First-principles data

According to optB88-vdW, InB<sub>5</sub>N<sub>5</sub>P (P3m1, #156) has an electronic density of states near the Fermi level (within about 0.4 eV) of 0.229 states/eV per atom.

According to PBEsol, CrMo<sub>3</sub>N<sub>4</sub> (C2/m, #12) (uniaxial ε_[0001] = +1.5%, ε<sub>⊥</sub> = 0) has an electronic density of states near the Fermi level (within about 0.4 eV) of 0.552 states/eV per atom, a maximum local spin moment of 1.005 μB, a strain energy E<sub>s</sub> of 5.047 meV per atom and a σ (uniaxial, tension positive) of 11.45 GPa.

According to PBEsol, MoV<sub>3</sub>Ti<sub>4</sub>N<sub>4</sub> (Pmm2, #25) ((010) plane strained biaxially by +3%) has an electronic density of states near the Fermi level (within about 0.4 eV) of 0.765 states/eV per atom, a strain energy E<sub>s</sub> of 29.11 meV per atom and a ⟨σ<sub>∥</sub>⟩ (tension positive) of 12.46 GPa.

At the PBEsol level, rock-salt AlSb (Fm-3m) shows an electronic density of states near the Fermi level (within about 0.4 eV) of 0.533 states/eV per atom.

According to PBE, Nb<sub>2</sub>HfBa<sub>3</sub>O<sub>9</sub> (P4/mmm, #123) has an electronic density of states near the Fermi level (within about 0.4 eV) of 0.186 states/eV per atom.

At the r2SCAN+rVV10 level, ζ-Zn<sub>13</sub>Fe (+4.5% shear deformation between [100] and [010]) shows an electronic density of states near the Fermi level (within about 0.4 eV) of 0.281 states/eV per atom.

According to r2SCAN+rVV10, ordered ZrS<sub>1.5</sub>Te<sub>0.5</sub> (Pmn2<sub>1</sub>, #31) (cell parameters taken from Mo<sub>2</sub>S<sub>3</sub>Te) (remark: doubtful) has an electronic density of states near the Fermi level (within about 0.4 eV) of 0.543 states/eV per atom.

According to PBEsol, TiTa4NbC6 (P3m1) (+0.8% uniaxial strain along [0001]) has an electronic density of states near the Fermi level (within about 0.4 eV) of 0.316 states/eV per atom, a strain energy E<sub>s</sub> of 1.031 meV per atom and a σ (uniaxial, tension positive) of 3.737 GPa.

At the revTPSS level, B<sub>3</sub>NSb<sub>2</sub> (P3m1, #156) shows an electronic density of states near the Fermi level (within about 0.4 eV) of 0.182 states/eV per atom.

According to PBEsol, Pt10Tl2AsP (Pmmm) has an electronic density of states near the Fermi level (within about 0.4 eV) of 0.252 states/eV per atom, a G<sub>H</sub> of 59.09 GPa and a Hill Young's modulus E<sub>H</sub> of 162.6 GPa.

At the LDA level, In (Cmce, #64) shows an electronic density of states near the Fermi level (within about 0.4 eV) of 0.285 states/eV per atom and a maximum zone-centre vibrational frequency of the computational cell of 163.8 cm-1.

At the PBEsol level, lacunar spinel AlMo<sub>4</sub>S<sub>8</sub> (F-43m, #216) shows an electronic density of states near the Fermi level (within about 0.4 eV) of 0.520 states/eV per atom.